Computed values

crystal  symmetry  theory  result
gallium osmium oxide GaOsO4  I4_1md, No. 109  r²SCAN  theoretical density 8.57 g/cc; energy above the lowest-energy combination of other phases 0 meV atom⁻¹; cohesive energy per atom 5.18 eV/atom
yttrium phosphide YP5  P2_1/m, No. 11  r²SCAN  theoretical density 3.30 g/cc; cohesive energy per atom 4.16 eV/atom
yttrium tungsten oxide YWO4  Cmmm, No. 65  r²SCAN  theoretical density 7.16 g/cc; energy above the lowest-energy combination of other phases 150 meV atom⁻¹; cohesive energy per atom 6.78 eV/atom
Sr3Au2Zn3 intermetallic  Cmcm, No. 63  r²SCAN  theoretical density 6.64 g/cc; energy above the lowest-energy combination of other phases 22 meV atom⁻¹; cohesive energy per atom 2.59 eV/atom; total density of states (TDOS) at EF 0.62 per eV per atom